the terbium copper aluminum germanide Tb3CuAl3Ge2 (space group P-62m) was studied in DFT (r2SCAN), where its ε1 at 633 nm equals 3.6 and its imaginary part of the relative permittivity at 633 nm equals 26.
Within DFT (r2SCAN), Ti3NiAl2O (space group Fd-3m) is found to have an ε1 at 633 nm of -0.60 and an imaginary part of the relative permittivity at 633 nm of 18.
intermetallic CuZn15 (space group P-6m2) was studied in DFT (r2SCAN), where its ε1 at 633 nm equals -19 and its imaginary part of the relative permittivity at 633 nm equals 54.
Within DFT (r2SCAN), the vanadium silicide V6Si5 (space group Ibam) is found to have an ε1 at 633 nm of 3.1 and an imaginary part of the relative permittivity at 633 nm of 22.
the yttrium rhodium phosphide Y2Rh5P2 (space group P4/mmm) was studied in DFT (r2SCAN), where its ε1 at 633 nm equals -0.97 and its imaginary part of the relative permittivity at 633 nm equals 25.
the titanium tantalum gallium carbide TiTa3Ga2C2 (space group P3m1) was studied in DFT (r2SCAN), where its ε1 at 633 nm equals 3.7 and its imaginary part of the relative permittivity at 633 nm equals 18.
anti-ThCr2Si2-type Ce2BiO2 (space group I4/mmm) was studied in DFT (r2SCAN), where its ε1 at 633 nm equals 4.1 and its imaginary part of the relative permittivity at 633 nm equals 4.8.
Ti4ON3 (space group Pm-3m) was studied in DFT (r2SCAN), where its ε1 at 633 nm equals -13 and its imaginary part of the relative permittivity at 633 nm equals 3.5.
the zirconium iridium germanide Zr2Ir3Ge (space group R-3m) was studied in DFT (r2SCAN), where its ε1 at 633 nm equals 0.92 and its imaginary part of the relative permittivity at 633 nm equals 22.
intermetallic Ta4Nb3W (space group Pmna) was studied in DFT (r2SCAN), where its ε1 at 633 nm equals -0.90 and its imaginary part of the relative permittivity at 633 nm equals 14.
intermetallic RhPdAl (space group I4mm) was studied in DFT (r2SCAN), where its ε1 at 633 nm equals -8.0 and its imaginary part of the relative permittivity at 633 nm equals 19.
the potassium iron iridium oxide K2FeIrO6 (space group Fm-3m) was studied in r2SCAN+U, where its ε1 at 633 nm equals 3.5 and its imaginary part of the relative permittivity at 633 nm equals 6.8.
Mg3Au3Al2 (space group P63/mcm) was studied in DFT (r2SCAN), where its ε1 at 633 nm equals -19 and its imaginary part of the relative permittivity at 633 nm equals 21.
Within DFT (r2SCAN), intermetallic HfPd2Pt (space group I4/mmm) is found to have an ε1 at 633 nm of 14 and an imaginary part of the relative permittivity at 633 nm of 15.
Within DFT (r2SCAN), the strontium nickel copper germanide Sr2NiCu3Ge4 (space group P-4m2) is found to have an ε1 at 633 nm of -8.3 and an imaginary part of the relative permittivity at 633 nm of 9.0.
Within DFT (r2SCAN), intermetallic CaNi2RhGa4 (space group R-3m) is found to have an ε1 at 633 nm of -4.6 and an imaginary part of the relative permittivity at 633 nm of 14.
the niobium cobalt phosphide Nb4CoP (space group P4/mcc) was studied in DFT (r2SCAN), where its ε1 at 633 nm equals 6.1 and its imaginary part of the relative permittivity at 633 nm equals 35.
Within DFT (r2SCAN), LaRh6Ge3Sb (space group P-6m2) is found to have an ε1 at 633 nm of 2.7 and an imaginary part of the relative permittivity at 633 nm of 20.
the yttrium zirconium arsenide Y5ZrAs6 (space group C2/m) was studied in DFT (r2SCAN), where its ε1 at 633 nm equals 11 and its imaginary part of the relative permittivity at 633 nm equals 11.
Sc5Cu2Bi (space group I4/mcm) was studied in DFT (r2SCAN), where its ε1 at 633 nm equals -1.2 and its imaginary part of the relative permittivity at 633 nm equals 11.
Within DFT (r2SCAN), Y2CoIr (space group Fm-3m) is found to have an ε1 at 633 nm of 0.22 and an imaginary part of the relative permittivity at 633 nm of 25.
Within DFT (r2SCAN), the lanthanum germanide La4Ge3 (space group I-43d) is found to have an ε1 at 633 nm of 6.8 and an imaginary part of the relative permittivity at 633 nm of 14.
Within DFT (r2SCAN), intermetallic Ca2RhPdSn4 (space group Amm2) is found to have an ε1 at 633 nm of 1.0 and an imaginary part of the relative permittivity at 633 nm of 16.
intermetallic Sr3Rh4Zn4 (space group I-43m) was studied in DFT (r2SCAN), where its ε1 at 633 nm equals -8.8 and its imaginary part of the relative permittivity at 633 nm equals 17.
intermetallic In6GaBi2 (space group C2/m) was studied in r2SCAN+rVV10, where its ε1 at 633 nm equals -32 and its imaginary part of the relative permittivity at 633 nm equals 25.
intermetallic Mg5Zn4Ga (space group P4/mmm) was studied in DFT (r2SCAN), where its ε1 at 633 nm equals -26 and its imaginary part of the relative permittivity at 633 nm equals 7.3.
intermetallic LaRhAgSn2 (space group P4/nmm) was studied in DFT (r2SCAN), where its ε1 at 633 nm equals -1.4 and its imaginary part of the relative permittivity at 633 nm equals 12.
the lanthanum rhodium silicide LaRhSi (space group Pnma) was studied in DFT (r2SCAN), where its ε1 at 633 nm equals 9.1 and its imaginary part of the relative permittivity at 633 nm equals 15.
intermetallic TiNiRh4Zn2 (space group P4/mmm) was studied in DFT (r2SCAN), where its ε1 at 633 nm equals 6.4 and its imaginary part of the relative permittivity at 633 nm equals 31.
Within DFT (r2SCAN), LaIrAsO (space group P4/nmm) is found to have an ε1 at 633 nm of 9.3 and an imaginary part of the relative permittivity at 633 nm of 4.8.
Au9Ga2Bi (space group P6/mmm) was studied in DFT (r2SCAN), where its ε1 at 633 nm equals -20 and its imaginary part of the relative permittivity at 633 nm equals 21.
intermetallic Sr2Rh3IrSn4 (space group P-4m2) was studied in DFT (r2SCAN), where its ε1 at 633 nm equals -5.4 and its imaginary part of the relative permittivity at 633 nm equals 12.